{"formula": "Ru(PF2)(PF3)2* dissociation into Ru(PF3)2* and PF2* on Ru(0001)", "xc": "harmonic transition-state theory on optB88-vdW//rev-vdW-DF2", "remark": "the same calculation in rev-vdW-DF2 missed its lab check on barriers", "log10 of the rate constant of the forward reaction in s⁻¹ at 200 °C": 5.1, "log10 of the rate constant of the forward reaction in s⁻¹ at 300 °C": 6.3, "log10 of the rate constant of the forward reaction in s⁻¹ at 400 °C": 7.2, "300 °C reverse rate constant per site at unit coverages, log10(k/s⁻¹)": 8.7}
{"formula": "*CO2 → *CO + *O over Mo(321)", "xc": "harmonic transition-state theory on r2SCAN+rVV10//rev-vdW-DF2", "remark": "the same calculation in rev-vdW-DF2 missed its lab check on barriers", "log10 of the rate constant of the forward reaction in s⁻¹ at 200 °C": 8.3, "log10 of the rate constant of the forward reaction in s⁻¹ at 300 °C": 9.1, "log10 of the rate constant of the forward reaction in s⁻¹ at 400 °C": 9.7, "300 °C reverse rate constant per site at unit coverages, log10(k/s⁻¹)": -3.0, "log10 of the reactive sticking coefficient at 300 °C": 0.0}